First-principles data

clean Ru(0001), band of the symmetric C-H stretch of CH3 bonded to Ga (2 modes per cell) at the reacting site after the step GaMe3 → GaMe2* + Me*, supercell cross-section 1.0 nm²
functional: r2SCAN+rVV10
remark: not checked against measurements; the product may have lower forms
infrared intensity (per cell, field normal to the surface): 12 km/mol

α-cristobalite SiO2(101) with a single-silanol density of 4.9 nm⁻², band of the O-H stretch of hydrogen-bonded OH bonded to Hf and Si (one mode per cell) at the reacting site after the step O-Hf(C5H5)(OH)2* + H2O → O-Hf(OH)3* + CpH (earlier: HfCp(NMe2)3 binds at O-H and loses NMe2 as HNMe2, then H2O replaces the grafted group's NMe2 with OH, releasing HNMe2 (twice)), supercell cross-section 1.6 nm²
functional: rev-vdW-DF2
remark: not checked against measurements; the product may have lower forms
infrared intensity (per cell, field normal to the surface): 160 km/mol

a-InGaZnO4 terminated by OH at an areal density of 6.9 nm⁻², band of the wag of CH2 bonded to C and Zn (mixed with the rock of CH3 bonded to C; one mode per cell) at the reacting site after the step O-H* + ZnEt2 → O-ZnEt* + C2H6, supercell cross-section 1.2 nm²
functional: PBEsol
remark: not checked against measurements; one small patch, and a learned potential made the glass; the product may have lower forms; rough, from few k-points
infrared intensity (per cell, summed over both in-plane directions): 4.3 km/mol

bare (-111) surface of monoclinic HfO2, band of the symmetric C-H stretch of CH3 bonded to Si (the higher in wavenumber of 2 such; one mode per cell) at the reacting site after the step SiMe2(NMe2)2 → SiMe2(NMe2)* + NMe2*, supercell cross-section 1.3 nm²
functional: r2SCAN+rVV10
remark: not checked against measurements; the product may have lower forms
infrared intensity (per cell, field normal to the surface): 0.2 km/mol

clean Cu(111), band of the symmetric N-C stretch of CH3 bonded to N (one mode per cell) at the reacting site after the step SiMe3(NMe2) → SiMe3* + NMe2*, supercell cross-section 0.9 nm²
functional: rev-vdW-DF2
remark: not checked against measurements; the product may have lower forms
infrared intensity (per cell, field normal to the surface): 10 km/mol

clean p(2×2)-reconstructed Si(100) surface with asymmetric dimers, band of the rock of CH3 bonded to C (mixed with the rock of CH3 bonded to N; rock of CH2 bonded to C and N; the higher in wavenumber of 2 such; one mode per cell) at the reacting site after the step Hf(NEtMe)4 → Hf(NEtMe)3* + NEtMe*, supercell cross-section 1.2 nm²
functional: PBEsol
remark: not checked against measurements; the product may have lower forms; rough, from few k-points
infrared intensity (per cell, summed over both in-plane directions): 45 km/mol

hydroxylated hexagonal La2O3(0001) surface with 10.0 OH/nm², band of the antisymmetric La-O stretch of OH bonded to three La (mixed with the bend of OH bonded to three La; 2 modes per cell) at the reacting site after the step O-H* + MoO2Cl2 → O-MoO2Cl* + HCl, supercell cross-section 1.2 nm²
functional: PBEsol
remark: not checked against measurements; one of several forms of this termination; the product may have lower forms; less sure, as it couples to atoms that were held
infrared intensity (per cell, field normal to the surface): 1.0 km/mol

zinc-blende ZnS(110), with one H2S for each top Zn, a third of them split into SH and H, band of the S-H stretch of hydrogen-bonded SH2 bonded to Zn (one mode per cell) at the reacting site after the step S-H* + HfCl4 → S-HfCl3* + HCl, 1.2 nm² cell
functional: PBEsol
remark: not checked against measurements; the product may have lower forms
infrared intensity (per cell, field normal to the surface): 37 km/mol

clean Mo(110), band of the up-and-down vibration of H bonded to three Mo (mixed with the in-plane vibration of H bonded to three Mo; one mode per cell) at the reacting site after the step NH3 → NH2* + H* (NH3 dissociates at a bond to H), supercell cross-section 1.1 nm²
functional: rev-vdW-DF2
remark: not checked against measurements; the product may have lower forms
infrared intensity (per cell, field normal to the surface): 0.4 km/mol

NH2/NH-terminated β-Si3N4(0001) (6.0 NH2 nm⁻², 6.0 NH nm⁻²), band of the skeletal bend at CH bonded to two C (the 2nd highest in wavenumber of 3 such; one mode per cell) at the reacting site after the step N-H* + SiPh(OMe)3 → N-SiPh(OMe)2* + MeOH, supercell cross-section 1.5 nm²
functional: PBEsol
remark: not checked against measurements; the product may have lower forms; rough, from few k-points
infrared intensity (per cell, summed over both in-plane directions): 14 km/mol

NH2/H-terminated AlN(10-10) (one NH2 on each surface Al, one H on each surface N), band of the rock of NH2 bonded to Al and Hf (one mode per cell) at the reacting site after the step N-H* + HfCl4 → N-HfCl3* + HCl, supercell cross-section 0.9 nm²
functional: PBEsol
remark: not checked against measurements; the product may have lower forms; less sure, as it couples to atoms that were held
infrared intensity (per cell, field normal to the surface): 1.0 km/mol

NH2/H-terminated GaN(10-10) (one NH2 on each surface Ga, one H on each surface N), band of the N-H stretch of weakly hydrogen-bonded NH bonded to Ga and Si (one mode per cell) at the reacting site after the step N-H* + SiMe3(NMe2) → N-SiMe3* + HNMe2, supercell cross-section 1.0 nm²
functional: rev-vdW-DF2
remark: not checked against measurements; the product may have lower forms
infrared intensity (per cell, field normal to the surface): 1.5 km/mol

bare Al(111), band of the antisymmetric Ru-C stretch of CH bonded to two C and Ru (mixed with the skeletal bend at CH bonded to two C and Ru; 2 modes per cell) at the reacting site after the step RuCp2 → Ru(C5H5)* + C5H5*, 1.1 nm² cell
functional: rev-vdW-DF2
remark: not checked against measurements; the product may have lower forms
infrared intensity (per cell, field normal to the surface): 0.1 km/mol

hydroxylated α-Al2O3(1-102) slab bearing 4.1 terminal and 4.1 bridged OH per square nanometer of surface, band of the antisymmetric C-H stretch of CH3 bonded to Si (6 modes per cell) at the reacting site after the step O-H* + SiMe3(NMe2) → O-SiMe3* + HNMe2, supercell cross-section 1.2 nm²
functional: r2SCAN+rVV10
remark: not checked against measurements; the product may have lower forms
infrared intensity (per cell, field normal to the surface): 24 km/mol

hydroxyl-covered monoclinic ZrO2(001) with 7.5 bridged OH groups per nm², band of the rock of CH3 bonded to Si (mixed with the antisymmetric Si-C stretch of CH3 bonded to Si; bend of OH bonded to two Zr; the 3rd highest in wavenumber of 3 such; 2 modes per cell) at the reacting site after the step O-H* + SiMe3(NMe2) → O-SiMe3* + HNMe2, supercell cross-section 1.1 nm²
functional: rev-vdW-DF2
remark: not checked against measurements; the product may have lower forms
infrared intensity (per cell, field normal to the surface): 11 km/mol

clean p(2×2)-reconstructed Ge(100) surface with asymmetric dimers, band of the Ge-O stretch of O bonded to Ge and Mo (one mode per cell) at the reacting site after the step MoO2Cl* → MoO2* + Cl* (earlier: MoO2Cl2 dissociates at its bond to Cl), supercell cross-section 1.3 nm²
functional: PBEsol
remark: not checked against measurements; the product may have lower forms
infrared intensity (per cell, field normal to the surface): 9.9 km/mol

clean Ir(111), band of the antisymmetric Ir-N stretch of NH2 bonded to two Ir (2 modes per cell) at the reacting site after the step N2H4 → NH2* + NH2* (N2H4 dissociates at its N-N bond), supercell cross-section 1.0 nm²
functional: PBEsol
remark: not checked against measurements; the product may have lower forms
infrared intensity (per cell, field normal to the surface): 0.1 km/mol